DFT results

Q: What does DFT-r2SCAN give for MgHgZnTe₃ (Cm, monoclinic)?
A: The hole conductivity effective mass (directional harmonic mean) is 0.250 m0.

Task: estimate the DFT-PBEsol result for Ge substituting for In in Nb2Ir2In (P4/mbm) (1 in 6).
Answer: substitution energy 0.42 eV

Task: estimate the r2SCAN+rVV10 result for the (110) facet of Sc₄ZrNi₅ (P4/mmm, tetragonal) (film 8.8 angstroms in thickness).
Answer: density of states within about 0.2 eV of the Fermi energy 0.686 states/eV per atom

Task: estimate the DFT-r2SCAN result for Rh₂Cu (P3̄m1, trigonal).
Answer: cell length a 2.665 Å and c 6.407 Å

Task: estimate the DFT-PBEsol result for Ca₄Cu₈SiGeAs₆ (I4̄2m, tetragonal).
Answer: ΔHf -0.52 eV atom⁻¹

Q: What does WC give for RuSn₂ (I4/mcm, tetragonal)?
A: The density of states within about 0.4 eV of the Fermi energy is 0.681 states/eV per atom.

Task: estimate the DFT-HSE06 result for MoSnSe₄ (Pmmn, orthorhombic).
Answer: calculated bandgap energy 0.00 eV

Q: What does HSEsol give for Ca₂Zn₃Ga₄Al (P4̄m2, tetragonal)?
A: The density of states within about 0.4 eV of the Fermi energy is 0.250 states/eV per atom.

Q: What does r2SCAN+D3(BJ)-ATM give for the neutral I vacancy (site 2 of 4) in a sheet of ZrTiI₄ (supercell of 36 atoms)?
A: The conduction band minimum below the vacuum level is 3.72 eV.

Task: estimate the DFT-HSE06 result for the (11-20) surface of In3Al2N2P3 (R3m) (3.8 Å film).
Answer: ionisation energy 6.21 eV

Q: What does rev-vdW-DF2 give for a (100) film of Pt₂Al (thickness ≈ 11 Å, Au substituted for the outermost Pt)?
A: The WF is 5.00 eV.

Task: estimate the DFT-HSE06 result for P substituting for Se (site 5 of 5) in MgZn5SSe5 (Pm) (1 in 10) (remark: doubtful: a missing or small moment may come from starting with too little spin, or none).
Answer: calculated largest Eg near the Fermi energy 2.354 eV, total spin magnetic moment of the cell 0.000 μ_B and largest local spin magnetic moment μ_spin 0.000 μ_B

Q: What does DFT-HSE06 give for a Te-on-Se substitution (site 2 of 7) in Be₃Cd₂Zn₂Se₇ (Cm, monoclinic) (1 out of 21)?
A: The calculated largest Eg near the Fermi energy is 2.221 eV and the calculated occupied-unoccupied gap is 2.221 eV.

Q: What does r2SCAN+rVV10 give for a Ta-on-Mo substitution in strontium molybdate(VI) (P2₁/c, monoclinic) (1 out of 4)?
A: The total spin magnetic moment of the cell is 1 μ_B and the largest local spin magnetic moment μ_spin is 0.700 μ_B.

Q: What does DFT-r2SCAN give for Ge substituting for Al in purple plague (AuAl2) (Fm-3m) (1 in 16)?
A: The cell length a is 6.010 Å, the average distance from the impurity site to the 4 nearest atoms is 2.632 Å and the change in average atomic volume is 0.241 %.

Task: estimate the DFT-PBEsol result for a neutral Sn-on-Te antisite (next to 2 Hg, 1 Pb and 3 Sn) in Pb2Sn3HgTe6 (P-1) (36-atom cell, from the pure elements).
Answer: E_form 0.70 eV

Q: What does DFT-HSE06 give for Cu substituting for Rh (site 1 of 2) in NbRh (Pmma) (1 in 12)?
A: The density of states within about 0.4 eV of the Fermi energy is 0.698 states/eV per atom.

Q: What does DFT-PBEsol give for the (110) facet of Ti₃RuPd₄ (P4/mmm, tetragonal) (film 6.7 angstroms in thickness)?
A: The WF is 4.58 eV.

Q: What does HSE12s give for a Hf-on-La substitution in LaPtGe₃ (I4mm, tetragonal) (1 out of 5)?
A: The density of states within about 0.4 eV of the Fermi energy is 0.246 states/eV per atom.

Task: estimate the DFT-r2SCAN result for Ag₅Cu₂Au (Pmm2, orthorhombic).
Answer: ρ 11.28 g/cm3, ⟨dNN⟩ 2.723 Å, cell length a 2.915 Å, unit-cell parameter b 5.821 Å, c 7.493 Å and mean Cu–neighbor distance (11 nearest neighbors) 2.738 Å

Task: estimate the MS-PBEl result for a neutral Ni antisite on the Pd site in TiPdNiSn (F4̄3m, cubic) (32-atom supercell, referenced to the pure elements) (remark: doubtful: it includes the strain energy of another functional's geometry).
Answer: E_form 0.31 eV

Q: What does DFT-HSE06 give for a W-on-Mn substitution (next to 7 Al and 5 Mn) in γ2-Mn₅Al₈ (1 out of 10) (remark: doubtful: it includes the strain energy of another functional's geometry)?
A: The substitution energy is -0.39 eV.

Q: What does r2SCAN+rVV10 give for Na₃CoO₂ (P4₂/mnm, tetragonal)?
A: The magnetic moment per atom is 0.33 μB/atom.

Q: What does PET-OMat-S (machine-learned potential) give for LaAu₃Al₃ (Pmmn, orthorhombic) (remark: without LO-TO splitting)?
A: The maximum zone-center phonon frequency (no LO-TO splitting) is 325 cm-1.

Q: What does r2SCAN+rVV10 give for the (110) facet of CoNi₂Cu₂Al₅ (P4mm, tetragonal) (film 8.2 angstroms in thickness)?
A: The density of states within about 0.2 eV of the Fermi energy is 0.355 states/eV per atom and the largest local spin magnetic moment μ_spin is 1.209 μ_B.

Q: What does DFT-PBEsol give for Cu substituting for Pt in LaPt4Ag (F-43m) (1 in 16) (remark: doubtful)?
A: The substitution energy is 0.54 eV.

Task: estimate the DFT-PBEsol result for the neutral As vacancy in InAlAsSb (Pmn2₁, orthorhombic) (32-atom supercell, referenced to the pure elements).
Answer: E_form 2.60 eV

Task: estimate the HSEsol result for a Hf-on-Nb substitution in Nb₂Zn₃Ga (R3̄m, rhombohedral) (1 out of 8).
Answer: density of states within about 0.4 eV of the Fermi energy 0.345 states/eV per atom

Task: estimate the SOGGA result for the (110) facet of Ti₃Fe₄Ga (P4/mmm, tetragonal) (film 8.2 angstroms in thickness).
Answer: WF 4.53 eV

Q: What does DFT-PBEsol give for In₅Ga₂AsSb₆ (Cm, monoclinic)?
A: The ΔHf is -0.08 eV atom⁻¹.

Q: What does DFT-HSE06 give for a Mo-on-Ta substitution in TaNbSi (Fmmm, orthorhombic) (1 out of 12)?
A: The substitution energy is 0.59 eV.

Q: What does DFT-r2SCAN give for an Au-on-Pd substitution (12-fold site) in LaPd₈Cu₄ (C2/m, monoclinic) (1 out of 16)?
A: The substitution energy is -0.19 eV.